| Crystal | System | Functional | Remark | Al 2p3/2 core-level shift with respect to the substrate line [eV] |
|---|---|---|---|---|
| clean surface of Al2O3 in the amorphous phase | surface Al atom (bonded to 3 O, and to C of the adsorbate; 0.2 Å below the adsorbate-free surface's top heavy atom) beside reacted AlMe2Cl (split into C2H6Al (on Al and O) and Cl (on Al)), surface coverage 0.90 nm⁻² | HSE06 ΔSCF on r2SCAN+rVV10 geometries | its lab check passed, but had no case like this; one small patch, and a learned potential made the glass; other products may be lower | 0.34 |